SevenNet-0 (machine-learned potential) run on Pb3Ge2Sn (I-4m2) finished: second-order elastic constant C11 = 37.50 GPa, second-order elastic constant C12 = 28.24 GPa, second-order elastic constant C13 = 32.89 GPa, second-order elastic constant C33 = 46.59 GPa, second-order elastic constant C44 = 0.12 GPa